| Formula | Symmetry | System | Method | Minimum Ge–P interatomic distance in charge state 0 [angstrom] | Distance of the Ge atom from the lattice site, charge 0 [angstrom] | Minimum Ge–P interatomic distance in charge state -1 [angstrom] | Distance of the Ge atom from the lattice site, charge -1 [angstrom] |
|---|---|---|---|---|---|---|---|
| ordered In0.5Al0.5P | P-4m2 | Ge_In | DD-RSH-CAM | 2.44 | 0.01 | 2.51 | 0.02 |